At the G0W0 with the Bethe-Salpeter equation (from r²SCAN) level, (NF3)(CF4) (Cm) shows a calculated G0W0+BSE optical gap of 8.06 eV, an energy of the lowest-lying direct excitonic state at the G₀W₀+BSE level of 8.06 eV and a calculated exciton binding energy included in the optical gap of 5.26 eV.